DFT results

[HSE06 hybrid DFT] orthorhombic Sn₂In₂AgCuSe₈ in Imm2: formation energy per atom = -0.5 eV/atom
[PET-OMat-S (machine-learned potential)] hexagonal Ir₂B₃ in P6₃/mmc: Voigt–Reuss–Hill shear modulus = 74.49 GPa, Young's modulus E in the Hill approximation = 204.9 GPa, C11 = 298.2 GPa, C12 = 210.8 GPa, C13 = 263.0 GPa, C33 = 583.9 GPa